Computed values

Y₂Mn₂FeCoGe₄ in C222, orthorhombic was studied in DFT-r2SCAN, where its mean distance from Co to its 4 nearest neighbours equals 2.459 Å.